ordered In<sub>0.5</sub>Al<sub>0.5</sub>S (Pnma) by hybrid DFT (HSE06) → electron effective mass m* 0.27 m_0
spinel Mg<sub>2</sub>VO<sub>4</sub>, Ta<sub>Mg</sub> defect, 1 of 8 replaced by mBEEF → D(E) averaged from about 0.4 eV below to about 0.4 eV above E<sub>F</sub> 0.259 states/eV per atom, spin polarization near the Fermi level 99.99 %, net spin magnetic moment per cell 7 μB, largest atomic spin magnetic moment 1.826 μB
Ba<sub>2</sub>Sr<sub>4</sub>N<sub>3</sub>H<sub>3</sub> (C2/m) by LDA (VWN) → electron effective mass m* 0.56 m_0
rubidium potassium yttrium fluoride (Rb<sub>2</sub>KYF<sub>6</sub>) (P2<sub>1</sub>/c), K<sub>i</sub> (q = 0) defect, 40-atom supercell, referenced to the pure elements by hybrid DFT (HSE06) (remark: doubtful: it includes the strain energy of another functional's geometry) → formation energy 2.81 eV
BaNiGa<sub>3</sub> intermetallic (I4mm) by DFT (r2SCAN) → calculated bandgap energy 0.00 eV
Zr2RuPd (P4/mmm), neutral Ru-on-Zr antisite, 32-atom cell by HISS → D(E) averaged from about 0.4 eV below to about 0.4 eV above E<sub>F</sub> 0.515 states/eV per atom
Ga3NP2 (I-4m2), neutral P vacancy, 30-atom cell, from the pure elements by WC (remark: doubtful: it includes the strain energy of another functional's geometry) → formation energy 1.94 eV
InB<sub>4</sub>Sb<sub>5</sub> (Cm), V<sub>Sb</sub> (q = 0) defect (next to 3 B), 30-atom supercell, referenced to the pure elements by hybrid DFT (HSE06) (remark: doubtful: it includes the strain energy of another functional's geometry) → formation energy 0.43 eV
Zn<sub>7</sub>S<sub>3</sub>Te<sub>4</sub> (Imm2) by hybrid DFT (HSE06) → unit-cell edge length a 4.133 angstrom, b-axis lattice constant 29.14 angstrom, c 5.777 angstrom
TiCu2Al (Fm-3m), Zr substituting for Ti, 1 in 8 by DFT (r2SCAN) → energy of substitution -0.10 eV
scandium manganese germanide (ScMn<sub>6</sub>Ge<sub>6</sub>) (P6/mmm), Sb<sub>Ge</sub> defect (site 3 of 3), 1 of 18 replaced by HSE03 (remark: doubtful: the cells may be in different spin or electronic states, so their differences needn't come from the stated change) → D(E) averaged from about 0.4 eV below to about 0.4 eV above E<sub>F</sub> 0.451 states/eV per atom, spin polarization near the Fermi level -34.04 %, net spin magnetic moment per cell 53.71 μB, largest atomic spin magnetic moment 3.523 μB
Ag<sub>2</sub>CuIn<sub>4</sub> intermetallic (C2/m), (110) surface, thickness t = 4.1 Å by PET-MAD-S 1.6 (machine-learned potential) → surface energy 0.79 J m⁻²
Sc<sub>6</sub>Ge<sub>2</sub>PS<sub>3</sub> (P-1), Se<sub>S</sub> defect (site 1 of 2), 1 of 9 replaced by DFT (r2SCAN) → unit-cell edge length a 3.777 angstrom, b-axis lattice constant 7.602 angstrom, c 8.489 angstrom, average distance from the dopant site to its 6 nearest neighbors 2.751 angstrom, atomic volume change ΔΩ/Ω<sub>0</sub> 0.768 %
Y<sub>2</sub>Mo<sub>2</sub>Ge<sub>2</sub>C (C2/m), (100) surface, thickness t = 9.2 Å by DFT (r2SCAN) → vacuum work function 3.47 eV
ScPd5S (P4/mmm), neutral S interstitial, 28-atom cell by rev-vdW-DF2 → D(E) averaged from about 0.4 eV below to about 0.4 eV above E<sub>F</sub> 0.438 states/eV per atom
Sc3Te4 (C2/m), (110) surface, 3.9 Å film by DFT (LDA) (remark: doubtful) → vacuum work function 4.17 eV
K2CdCl4 (C2/m), (100) surface, 11.5 Å film by hybrid DFT (HSE06) → calculated direct gap E<sub>g</sub>,dir 5.276 eV
BaCa5As6 (Amm2) by PET-OMat-S (machine-learned potential) → Hill shear modulus 20.90 GPa, E<sub>VRH</sub> 53.56 GPa, maximum phonon frequency at Γ (simulation cell) 250.1 1/cm, mixing energy relative to CaAs and BaAs in the P-62m structure 38.16 meV atom⁻¹, Hill-averaged Poisson ratio 0.281, speed of sound (longitudinal, polycrystalline) 4.245 km/s
beryllium zinc telluride (BeZn<sub>3</sub>Te<sub>4</sub>) (P-4m2), P<sub>Te</sub> defect (next to 2 Be and 2 Zn), 1 of 16 replaced by DFT-PBEsol → energy of substitution 0.99 eV
gallium aluminum telluride (Ga<sub>2</sub>AlTe<sub>3</sub>) (C2/m), O<sub>i</sub> (q = 0) defect, 36 atoms per supercell by v2-sregTM → calculated maximum bandgap in the neighbourhood of the Fermi energy 1.503 eV, calculated E<sub>gap</sub> (HOMO-LUMO) 1.503 eV
potassium silver chloride (K<sub>4</sub>AgCl<sub>5</sub>) (I4) by PET-MAD-S 1.6 (machine-learned potential) → elastic constant C<sub>44</sub> 6.55 GPa, Hill-averaged Poisson ratio 0.290, speed of sound (longitudinal, polycrystalline) 3.714 km/s, S-wave velocity of the polycrystalline material 2.020 km/s, Debye temperature from elastic wave velocities 218.4 K
Ba<sub>3</sub>SrPt<sub>3</sub> intermetallic (R-3), (0001) surface, thickness t = 12.0 Å by hybrid DFT (HSE06) → vacuum work function 1.96 eV
ordered Cd<sub>0.5</sub>Hg<sub>0.5</sub>Te (Pnma), (001) surface, thickness t = 6.0 Å by Stillinger-Weber (force field) → surface energy 0.27 J m⁻²
YScInAl intermetallic (F-43m) by DFT (LDA) → D(E) averaged from about 0.2 eV below to about 0.2 eV above E<sub>F</sub> 0.495 states/eV per atom